diamond cubic Si, V(Si)–Ge(Si) pair, charge +1, spin 1/2, about Cs symmetry, nucleus: Si with 4 Si at 2.35 to 2.36 Å, 3.84 Å from the atom with the most spin, mean of 2 alike
functional: HSE06
remark: sensitive to the k-mesh; the isotropic part lacks core polarization
principal ²⁹Si hyperfine value (smallest in size): -21.9 MHz
principal ²⁹Si hyperfine value (middle in size): -22.8 MHz
principal ²⁹Si hyperfine value (largest in size): -36.4 MHz